With ωB97M-V/C-PCM//B3LYP-D4, we obtain for HO2⁻ cleavage of the Si–N bond in Si(NH2)(OH)2–NH2 (Si3N4 cluster model) in aqueous solution, without O–O bond scission (3 additional explicit water molecules, 1 M etchant, associative mechanism) (remark: this method missed its lab check) a Gibbs energy of the product complex relative to the separated reactants (25 °C) of -32.0 kJ/mol.
Calculations on the aqueous reaction of water with the SiO2 model cluster SiF3-OSi(OH)3 that breaks the Si–O bond (no added explicit water, 1 mol L⁻¹ etchant, associative reaction path) with ωB97M-V/C-PCM//B3LYP-D4 (remark: this method missed its lab check) yield a Gibbs energy of the product complex relative to the separated reactants (25 °C) of 19.1 kJ/mol.
Calculations on the aqueous cleavage of the Sn-O bond of Sn(OH)3-OSn(OH)3 (a cluster model of SnO2) by HF2⁻ with NH4⁺ (3 further explicit waters, etchant at 1 mol/L, its parts already together, a path on which the metal first binds the new group) with ωB97M-V/SMD//B3LYP-D4 (remark: this method missed its lab check; includes the metal's uptake of water; the metal may hold too few waters; forms with a further bridge, which can be much lower, were left out) yield a Gibbs energy of the product complex relative to the separated reactants (25 °C) of -123.0 kJ/mol.
With PBE0-D3(BJ)/SMD//B3LYP-D4, we obtain for the aqueous cleavage of the Si-O bond of Si(OH)2-O in the ring Si(OH)2O(SiH2O)2 (a cluster model of strained SiO2) by H3PO4 with H3O⁺ (3 further explicit waters, etchant at 1 mol/L, its parts already together, associative path) (remark: this method missed its lab check) a Gibbs energy of the product complex relative to the separated reactants (25 °C) of 7.7 kJ/mol.
Calculations on the aqueous cleavage of the Si-O bond of Si(OH)-O at a corner of the cube Si8O12, whose other corners bear H (a cluster model of SiO2) by H3PO4 (3 further explicit waters, etchant at 1 mol/L, associative path) with ωB97M-V/C-PCM//B3LYP-D4 (remark: this method missed its lab check) yield a Gibbs energy of the product complex relative to the separated reactants (25 °C) of 22.6 kJ/mol.
With ωB97M-V/SMD//B3LYP-D4, we obtain for Ge-Ge bond cleavage by F⁻ in the germanium cluster model Ge(GeH3)(OH)2-GeH3 in water (6 additional explicit water molecules, 1 M etchant, associative mechanism) (remark: this method missed its lab check) a Gibbs energy of the product complex relative to the separated reactants (25 °C) of 33.9 kJ/mol.
Calculations on aqueous Zr–N bond cleavage by H2O in Zr(OH)3-NH2 (oxidized Zr nitride surface cluster) (hydrolysis in pure water, 3 additional explicit water molecules) with r²SCAN-D4/SMD//B3LYP-D4 (remark: this method missed its lab check; includes the metal's uptake of water; the metal may hold too few waters) yield a Gibbs energy of the product complex relative to the separated reactants (25 °C) of -93.7 kJ/mol.
Calculations on the wet chemical oxidation of the Ga-P bond in GaP (cluster model Ga(OH)2(H2O)-PH2) by aqueous H2O2 (etchant conc. 1 M, multistep oxidation, 0 extra explicit H2O) with DLPNO-CCSD(T)/CBS//B3LYP-D4 plus ωB97M-V/SMD solvation (remark: this method missed its lab check; includes the metal's uptake of water; the metal may hold too few waters) yield a Gibbs energy of the product complex relative to the separated reactants (25 °C) of -360.8 kJ/mol.